Simulation summary

crystal; space group; method; lowest optical phonon at the zone centre (negative if imaginary) [cm⁻¹]
ScAg₃As₂O₈; C2/m; HSE06; 15.35
intermetallic V₃Ru; Immm; HSE06; 197.4